Compound & Space group & Case & Theory & Remark & Result & experiment \\
\hline
Ir4ScSm & F-43m & - & DFT (PBEsol) & doubtful: the average over energy may be far from the value at the Fermi level itself, and can even change the other way & DOS near E$_F$ (about ±0.4 eV) 1.676 states/eV per atom; degree of spin polarisation around E$_F$ 61.85 % & - \\
AlWN$_2$ & P3m1, #156 & Co-for-Al substitution (Co$_{Al}$), 25% Co-doped & DFT (r2SCAN) & - & DOS near E$_F$ (about ±0.4 eV) 0.453 states/eV per atom & - \\
BiPbAu$_4$ & F$\bar{4}$3m, #216 & - & DFT (PBE) & - & DOS near E$_F$ (about ±0.4 eV) 0.327 states/eV per atom & - \\
TiTa3C3 & R3m & P substituting for C (site 1 of 3), 4.76% P & DFT (r2SCAN) & - & DOS near E$_F$ (about ±0.4 eV) 0.392 states/eV per atom & - \\
Zr$_5$HfN$_6$ & P$\bar{6}$m2, #187 & C-for-N substitution (C$_{N}$) (site 1 of 3), 16.7% C-doped & optB88-vdW & - & DOS near E$_F$ (about ±0.4 eV) 0.271 states/eV per atom & - \\
GaMo$_2$C MAX phase & P6$_3$/mmc, #194 & N-for-C substitution (N$_{C}$), 25% N-doped & DFT (r2SCAN) & - & DOS near E$_F$ (about ±0.4 eV) 0.589 states/eV per atom & - \\
Cu$_2$LaGe$_2$ & I4/mmm, #139 & Si-for-Ge substitution (Si$_{Ge}$), 10% Si-doped & r2SCAN+SOC & - & DOS near E$_F$ (about ±0.4 eV) 0.262 states/eV per atom & - \\
ZnCd3O4 & Pm-3m & - & DFT (PBE) & doubtful & DOS near E$_F$ (about ±0.4 eV) 0.049 states/eV per atom & - \\
CuSe & P4/nmm & neutral Se vacancy, 32-atom cell & optB88-vdW & - & DOS near E$_F$ (about ±0.4 eV) 0.681 states/eV per atom & - \\
In2AsN & P4/mmm & - & DFT (PBE) & doubtful & DOS near E$_F$ (about ±0.4 eV) 0.381 states/eV per atom & - \\
hexagonal tantalum diboride & - & W-for-Ta substitution (W$_{Ta}$), 1/8 substitution & DFT-LDA & - & DOS near E$_F$ (about ±0.4 eV) 0.315 states/eV per atom & - \\
Al$_2$CuIr & P4/mmm, #123 & Zn-for-Al substitution (Zn$_{Al}$), 12.5% Zn-doped & DFT (PBE) & - & DOS near E$_F$ (about ±0.4 eV) 0.266 states/eV per atom & - \\
NbMoN2 & Pmm2 & - & DFT (r2SCAN) & - & DOS near E$_F$ (about ±0.4 eV) 0.388 states/eV per atom & - \\
ordered Ba$_{0.5}$Sr$_{0.5}$TaO$_3$ & P4/mmm, #123 & N-for-O substitution (N$_{O}$) (site 1 of 3), 1/24 substitution & r2SCAN+D3(BJ) & - & DOS near E$_F$ (about ±0.4 eV) 0.225 states/eV per atom & - \\
TiSnSe & P3m1 & In substituting for Sn, 11.1% In & r2SCAN+rVV10 & - & DOS near E$_F$ (about ±0.4 eV) 0.626 states/eV per atom & - \\
NbCrSe$_4$ & Pmn2$_1$, #31 & - & WC & - & DOS near E$_F$ (about ±0.4 eV) 0.441 states/eV per atom; degree of spin polarisation around E$_F$ 8.86 %; maximum local spin moment 2.352 μ_B & - \\
Al$_5$Co$_4$Nb$_2$Ti & Pm, #6 & - & optB88-vdW & - & DOS near E$_F$ (about ±0.4 eV) 0.786 states/eV per atom & - \\
Ba2Pd4BiAs3 & I4mm & Cu substituting for Pd, 25% Cu & DFT (PBEsol) & - & DOS near E$_F$ (about ±0.4 eV) 0.374 states/eV per atom & - \\
AuAlSb4O12 & P2/m & neutral Sb vacancy (site 1 of 2), 36-atom cell & DFT (PBE) & - & DOS near E$_F$ (about ±0.4 eV) 0.185 states/eV per atom & - \\
Al$_4$Li$_5$ & P$\bar{3}$m1, #164 & Pb-for-Al substitution (Pb$_{Al}$) (next to 4 Al and 10 Li), 1/16 substitution & DFT (PBE) & - & DOS near E$_F$ (about ±0.4 eV) 0.172 states/eV per atom & - \\
WNbTaSe$_5$S & Cm, #8 & - & DFT-LDA & doubtful: the average over energy may be far from the value at the Fermi level itself, and can even change the other way & DOS near E$_F$ (about ±0.4 eV) 0.398 states/eV per atom & - \\
NiFe$_7$ & Cmmm, #65 & - & DFT (r2SCAN) & - & DOS near E$_F$ (about ±0.4 eV) 0.507 states/eV per atom; degree of spin polarisation around E$_F$ -42.77 %; maximum local spin moment 2.832 μ_B & - \\
ordered In$_{0.5}$Al$_{0.5}$P$_{0.5}$Sb$_{0.5}$ & P3m1, #156 & Sn-for-In substitution (Sn$_{In}$), 1/9 substitution & DFT (r2SCAN) & doubtful & DOS near E$_F$ (about ±0.4 eV) 0.135 states/eV per atom & - \\
alpha-zirconium & - & neutral interstitial Zr (Zr$_{i}$), 36-site supercell & DFT (PBEsol) & - & DOS near E$_F$ (about ±0.4 eV) 1.093 states/eV per atom & - \\
tin monoxide & - & In-for-Sn substitution (In$_{Sn}$) in a sheet, 25% In-doped & DFT (PBEsol) & doubtful: the average over energy may be far from the value at the Fermi level itself, and can even change the other way & DOS near E$_F$ (about ±0.4 eV) 0.356 states/eV per atom & - \\
TaWS$_3$Se & P3m1, #156 & neutral S on the Ta site (S$_{Ta}$) (next to 6 S), 36-site supercell & r2SCAN+D3(BJ)-ATM+SOC & - & DOS near E$_F$ (about ±0.4 eV) 0.259 states/eV per atom & - \\
PbCdNa$_2$ & F$\bar{4}$3m, #216 & neutral Pb vacancy (V$_{Pb}$), 32-site supercell & DFT (PBEsol) & - & DOS near E$_F$ (about ±0.4 eV) 0.262 states/eV per atom & - \\
CaGeSi & Cm, #8 & As-for-Si substitution (As$_{Si}$), 1/12 substitution & DFT (r2SCAN) & doubtful & DOS near E$_F$ (about ±0.4 eV) 0.213 states/eV per atom & - \\
dicobalt boride & I4/mcm, #140 & Cl-for-B substitution (Cl$_{B}$), 1/8 substitution & DFT (PBE) & - & DOS near E$_F$ (about ±0.4 eV) 1.051 states/eV per atom; degree of spin polarisation around E$_F$ -54.46 %; total magnetization of the cell 15.94 μ_B; maximum local spin moment 1.056 μ_B & - \\
iron(II,III) oxide & F$\bar{4}$3m, #216 & - & DFT (r2SCAN) & - & DOS near E$_F$ (about ±0.4 eV) 0.413 states/eV per atom; degree of spin polarisation around E$_F$ -95.04 %; maximum local spin moment 3.714 μ_B & Fe3O4 (Fd-3m): ordered moment = 3.6 μB (single crystal, for Fe, 298 K, B (octahedral) site, possibly 1.2% Ti, room temperature uncertain) \\
W$_2$NbCN$_2$ & C2, #5 & neutral W vacancy (V$_{W}$), 24-site supercell & DFT (PBEsol) & - & DOS near E$_F$ (about ±0.4 eV) 0.250 states/eV per atom & - \\
1T-platinum ditelluride & - & Br-for-Te substitution (Br$_{Te}$), 1/18 substitution & DFT (PBEsol) & - & DOS near E$_F$ (about ±0.4 eV) 0.415 states/eV per atom & - \\